Calculated properties

DFT-PBEsol gives wurtzite GaP (space group P63mc) (+3.6% shear strain between [0001] and [11-20]) a total energy per atom referenced to zero strain of 3.457 meV per atom and a shear stress τ of 1.531 GPa.

DFT (LDA) gives PbCdSe2 (space group #166) (under biaxial strain of +3% in the (0001) plane, other dimensions fixed) (remark: doubtful: the gap is so narrow that the bands may be inverted) a CBM effective mass of 0.17 m₀.